DFT results

pristine Pt(111), ordered monolayer of the phosphonic acid C4H11O3P (R-PO(OH)2 → RPO3* + H2, R = butyl), 5 molecules per nm², 1 per cell by optB88-vdW on rev-vdW-DF2 geometries (remark: not checked against measurements; noisy by about 0.05 eV) => work function Φ of the uncoated substrate 5.99 eV